Computed values

compound; case; theory; remark; result
amorphous SiO2 with 4.1 OH per nm²; "C atom (bonded to 3 H and Al; one of 2 alike) of intact adsorbed AlHMe2, coverage 0.69 per nm²"; PBEsol ΔSCF on r2SCAN+rVV10 geometries; "not checked against measurements; one small patch, and a learned potential made the glass; the surface is metastable, as it has a lower form; at best metastable, as a reacted form is lower"; core-level C 1s binding-energy shift (relative to C bonded to 3 H and Al in gaseous AlHMe2) -1.31 eV
bare Ru(0001); "C atom (in C5H7CuO2; bonded to O and 2 C; one of 2 alike) of the adsorbed product of the step Cu(acac)2 → Cu(acac)* + acac*, coverage 0.99 per nm²"; r2SCAN ΔSCF on r2SCAN+rVV10 geometries; "not checked against measurements; the product may have lower forms"; "ΔEB(C 1s) relative to C bound to 4 H in CH4(g), with the adsorbate-free work function φ added to the Fermi-referenced EB -0.01 eV; carbon 1s chemical shift (initial-state part, relative to carbon bonded to 4 H in CH4 vapour, after adding the work function of the surface without adsorbates) 4.68 eV; C 1s binding-energy shift due to final-state effects, relative to carbon bonded to 4 hydrogen atoms in gaseous CH4, after adding the work function of the surface without adsorbates -4.69 eV"